cubic Pd (palladium) (space group Fm-3m), neutral hydrogen interstitial (H_i), 27 atoms per supercell, pure elements as reference by r2SCAN (remark: doubtful: it includes the strain energy of another functional's geometry) => formation enthalpy 0.00 eV
rock-salt HfN (space group Fm-3m), neutral N vacancy, 32-atom cell, N-rich by PBE => formation enthalpy 3.06 eV
trigonal BInP2 (space group P3m1), neutral vacancy on the phosphorus sublattice (V_P) (4-fold site), 36 atoms per supercell, pure elements as reference by PBEsol => formation enthalpy -0.47 eV
monoclinic Bi4Se3Te3 (space group Cm), neutral vacancy on the selenium sublattice (V_Se) (site 1 of 3), 30 atoms per supercell, pure elements as reference by LDA (remark: doubtful: it includes the strain energy of another functional's geometry) => formation enthalpy 2.23 eV
MoPt (space group P-6m2), neutral Mo vacancy, under -1% of biaxial strain in the (0001) plane, 36-atom cell, Pt-rich by PET-OMAD-S (machine-learned potential) => formation enthalpy 1.69 eV
As2Te3 (space group C2/m), neutral Te vacancy (site 2 of 3), 30-atom cell, As-rich by LDA (remark: doubtful: it includes the strain energy of another functional's geometry) => formation enthalpy 1.18 eV
Bi2Sb4Te9, neutral Te vacancy (site 8 of 9) in a sheet, 30-atom cell, from the pure elements by LDA (remark: doubtful: it includes the strain energy of another functional's geometry) => formation enthalpy 1.37 eV
MoSe4W, neutral vacancy on the tungsten sublattice (V_W) in a sheet, 36 atoms per supercell, pure elements as reference by PET-OMat-S (machine-learned potential) => formation enthalpy 4.25 eV
hexagonal Hg3Li (space group P63/mmc), neutral vacancy on the mercury sublattice (V_Hg), 24-site supercell, μ_Hg at the Hg-rich limit by PBEsol => formation enthalpy 0.55 eV
PbSiC2 (space group R3m), neutral Si-on-Pb antisite, under -1% of biaxial strain in the (0001) plane (on the ordered crystal's own axes), 28-atom cell, from the pure elements by PBEsol (remark: doubtful: it includes the strain energy of another functional's geometry) => formation enthalpy -4.11 eV
monoclinic AlGaP2 (space group Cm), neutral aluminum-on-gallium antisite (Al_Ga) (site 2 of 2), 32 atoms per supercell, pure elements as reference by PBE => formation enthalpy -0.43 eV
trigonal GePd6Si2 (space group P3), neutral vacancy on the silicon sublattice (V_Si) (site 2 of 2), 27 atoms per supercell, pure elements as reference by MACE-MPA-0 (machine-learned potential) => formation enthalpy 2.39 eV